Computed values

r²SCAN gives a (100) slab of Pb4SnSSe4 (No. 87) (thickness t = 9.5 Å) an ionization potential of 4.73 eV.

BEEF-vdW gives a (110) slab of Y3Ru2Zn (No. 123) (thickness t = 9.6 Å) a work function φ of 3.72 eV.

PET-OMat-S (machine-learned potential) predicts that TaNbN2 (No. 189) has a c44 of 197.6 GPa, a Voigt-Reuss-Hill Poisson ratio ν_VRH of 0.229, a longitudinal wave speed c_L in a polycrystal of 7.426 km s⁻¹, a S-wave velocity of the polycrystalline material of 4.402 km s⁻¹ and a Debye temperature from elastic constants of 651.9 K.

r2SCAN+SOC gives a gold-for-iridium substitution in ZrIr2Cu (No. 123) (x_Au = 6.25%) a density of states N(E) averaged over approximately E_F ± 0.4 eV of 0.598 states/eV per atom.

sX-LDA predicts that a 2D sheet of Ge2Si10H3 (Cl-terminated in place of the outermost H) has a computed minimum direct band gap of 1.269 eV.

GW (G0W0@r2SCAN) gives an iron-for-silicon substitution (site 1 of 2) in β-B3Si (1 out of 8) a computed occupied-unoccupied gap of 0.083 eV.

HSE06 predicts that a niobium-for-molybdenum substitution in La2MoO5 (No. 87) (1 out of 4) has a computed largest energy gap near the Fermi level of 1.078 eV and a computed occupied-unoccupied gap of 0.000 eV.

r2SCAN+D4 predicts that a phosphorus-for-selenium substitution (site 2 of 2) in CdZnSeTe (No. 24) (1 out of 8) has a computed largest energy gap near the Fermi level of 1.195 eV and a computed occupied-unoccupied gap of 0.000 eV.

r2SCAN+D3(BJ) predicts that Hf3S3Se2Te (No. 8) has a volume per atom of 24.9 Å3/atom.

EAM (force field) predicts that FeCoPt5Ni3 (No. 8) has a G_Hill of 57.02 GPa, an E_VRH of 157.3 GPa, a frequency of the highest optical mode at Γ in the computed cell of 243.8 cm^-1, a formation energy referenced to the C2/m phases of Co2Pt5Ni3 and Fe2Pt5Ni3 of -0.701 meV atom⁻¹, a Voigt-Reuss-Hill Poisson ratio ν_VRH of 0.379 and a longitudinal wave speed c_L in a polycrystal of 4.206 km s⁻¹.

HSE06 gives a (010) slab of TaPt5 (No. 65) (thickness t = 17.7 Å) a work function φ of 4.87 eV.

r²SCAN gives a neutral Ga vacancy (site 2 of 3) in Sc2RhGa8 (Cmmm) (33-atom cell) an average outward displacement of the defect's nearest neighbors of -0.047 angstrom and a maximum change in position of a host atom of 0.111 angstrom.

r²SCAN gives K2Al2As2O (P-1) (remark: doubtful) a harmonic mean of the directional hole effective masses of 0.466 m_e.

r2SCAN-L gives a bismuth-for-vanadium substitution in V3Co (No. 223) (1 out of 24) (remark: doubtful: the average over energy may be far from the value at the Fermi level itself, and can even change the other way) a density of states N(E) averaged over approximately E_F ± 0.4 eV of 1.044 states/eV per atom.

PBEsol predicts that an yttrium-for-lanthanum substitution (site 4 of 4) in Ba3La4O9 (No. 146) (1 out of 8) has a substitutional energy of -0.89 eV.

r2SCAN+rVV10 gives a neutral lithium interstitial in lithium hexafluoroplumbate(IV) (Li2PbF6) (No. 146) (36-atom supercell, elemental reference states) (remark: doubtful: it includes the strain energy of another functional's geometry) a formation energy E_f of -3.96 eV.

HSE06 predicts that a (100) slab of Pb4SnSe5 (No. 12) (thickness t = 12.4 Å) has a specific surface energy of 0.31 J m⁻².

r2SCAN+rVV10 predicts that a manganese-for-cobalt substitution (site 2 of 2) in NbWIr3Co3 (No. 38) (1 out of 12) has a density of states N(E) averaged over approximately E_F ± 0.4 eV of 0.535 states/eV per atom, a spin polarization near the Fermi level of -19.59 %, a total spin magnetic moment of the cell of 13.5 μB and a largest single-site spin moment (m_max) of 3.296 μB.

r²SCAN gives CsBrF (No. 139) a volume per atom of 30.9 Å3/atom.

HSEsol predicts that a molybdenum-for-gold substitution in Nb3Au2 (No. 139) (1 out of 10) has a density of states N(E) averaged over approximately E_F ± 0.4 eV of 0.520 states/eV per atom.

PBEsol gives a phosphorus-for-arsenic substitution in a sheet of InAsS3 (1 out of 4) a substitutional energy of 0.18 eV.

r2SCAN+D3(BJ)-ATM predicts that a sheet of NbWS2Te2 (Cm) (1 layer) has a cleaving energy of 0.35 J m⁻².

PBEsol+SOC gives RbDyO2 (R-3m) a density of states N(E) averaged over approximately E_F ± 0.4 eV of 1.144 states/eV per atom, a largest single-site spin moment (m_max) of 4.732 μB and a maximum magnitude of the site-projected orbital moment of 2.805 μB.

PBEsol predicts that Ga2ScIn3N6 (No. 1) (remark: doubtful: it relaxed to a cell whose proportions differ from the given one's by over 8%) has a m_e* of 0.14 m_e.